## PdAg₅Sn₂ [Pmm2]
LDA results
electronic DOS in a window of about ±0.2 eV centered on the Fermi energy: 0.291 states/eV per atom

## ZrNbCN [P4/mmm], -0.5% (001) biaxial strain
LDA (VWN) results
electronic DOS in a window of about ±0.2 eV centered on the Fermi energy: 0.353 states/eV per atom
Fermi-surface average of v_F: 7.949 10⁵ m/s

## PdNiSi₂ [P4mm]
r²SCAN results
electronic DOS in a window of about ±0.2 eV centered on the Fermi energy: 0.263 states/eV per atom
Fermi-surface average of v_F: 6.658 10⁵ m/s

## CrWB₂ [Amm2], at the lattice parameters of NbWB₂
GGA-PBE results
electronic DOS in a window of about ±0.2 eV centered on the Fermi energy: 0.713 states/eV per atom
Fermi-surface average of v_F: 3.499 10⁵ m/s

## TaNi2 [I4/mmm], at 15 GPa
WC results
electronic DOS in a window of about ±0.2 eV centered on the Fermi energy: 0.437 states/eV per atom
Fermi-surface average of v_F: 4.230 10⁵ m/s

## ScTaP₂Cl₂ [P6̄m2]
r²SCAN+D3(BJ) results
electronic DOS in a window of about ±0.2 eV centered on the Fermi energy: 0.554 states/eV per atom

## MoNbAg2Al4 [Pmm2], -0.8% biaxial strain in the (100) plane
GGA-PBE results
electronic DOS in a window of about ±0.2 eV centered on the Fermi energy: 0.603 states/eV per atom

## Li2AgIn [F-43m]
GGA-PBEsol results
electronic DOS in a window of about ±0.2 eV centered on the Fermi energy: 0.316 states/eV per atom
Fermi-surface average of v_F: 10.48 10⁵ m/s

## Sb [Pm-3m]
WC+SOC results
remark: doubtful
electronic DOS in a window of about ±0.2 eV centered on the Fermi energy: 0.528 states/eV per atom

## BiCrS₂Br₂ [Pmm2], +3.6% uniaxial deformation along [010]
r²SCAN results
electronic DOS in a window of about ±0.2 eV centered on the Fermi energy: 0.229 states/eV per atom
spin polarization near E_F: 96.44 %
largest single-site spin moment (m_max): 3.224 Bohr magnetons

## ZrNb2WN4 [Cm]
GGA-PBEsol results
electronic DOS in a window of about ±0.2 eV centered on the Fermi energy: 0.279 states/eV per atom

## Au₃Cd [Pm3̄m]
vdW-DF-C09 results
electronic DOS in a window of about ±0.2 eV centered on the Fermi energy: 0.298 states/eV per atom

## Fe₃Pt₂Co₃ [P4̄m2]
GGA-PBE results
electronic DOS in a window of about ±0.2 eV centered on the Fermi energy: 0.978 states/eV per atom
spin polarization near E_F: -60.75 %
largest single-site spin moment (m_max): 2.794 Bohr magnetons

## IrMoO₅ [Amm2], +2.4% (001) biaxial strain
GGA-PBE results
electronic DOS in a window of about ±0.2 eV centered on the Fermi energy: 0.310 states/eV per atom

## PdNi [R3̄m], -1.5% uniaxial deformation along [112̄0]
revPBE results
electronic DOS in a window of about ±0.2 eV centered on the Fermi energy: 1.597 states/eV per atom
Fermi-surface average of v_F: 2.842 10⁵ m/s
spin polarization near E_F: -77.90 %
largest single-site spin moment (m_max): 0.838 Bohr magnetons

## PtPd₂NiSi₄ [Pm]
GGA-PBE results
electronic DOS in a window of about ±0.2 eV centered on the Fermi energy: 0.279 states/eV per atom

## MnP-type IrSi
WC results
electronic DOS in a window of about ±0.2 eV centered on the Fermi energy: 0.372 states/eV per atom

## CaTaFe₄ [F4̄3m]
rev-vdW-DF2 results
electronic DOS in a window of about ±0.2 eV centered on the Fermi energy: 0.801 states/eV per atom
spin polarization near E_F: 15.25 %
largest single-site spin moment (m_max): 1.682 Bohr magnetons

## Ti₂Nb₃Mo₃ [Pmm2]
GGA-PBE results
electronic DOS in a window of about ±0.2 eV centered on the Fermi energy: 1.273 states/eV per atom

## NaIn₃ [Pm3̄m]
WC+SOC results
remark: doubtful: the k-mesh, or the interpolation on it, may be too coarse
electronic DOS in a window of about ±0.2 eV centered on the Fermi energy: 0.491 states/eV per atom

## PtNi₃Ge₄ [Cmmm], pressure: 6 GPa
WC results
electronic DOS in a window of about ±0.2 eV centered on the Fermi energy: 0.463 states/eV per atom

## AuLi₃ [Pm3̄m]
LDA results
electronic DOS in a window of about ±0.2 eV centered on the Fermi energy: 0.327 states/eV per atom

## HfGe [P3̄m1]
GGA-PBEsol results
electronic DOS in a window of about ±0.2 eV centered on the Fermi energy: 0.562 states/eV per atom
Fermi-surface average of v_F: 4.474 10⁵ m/s

## MoRu [P6̄m2], -0.8% (0001) biaxial strain
LDA results
electronic DOS in a window of about ±0.2 eV centered on the Fermi energy: 0.842 states/eV per atom
Fermi-surface average of v_F: 5.451 10⁵ m/s
energy difference ΔE with respect to the unstrained lattice: 3.895 meV atom⁻¹
mean in-plane normal stress in the tension-positive convention: -5.790 GPa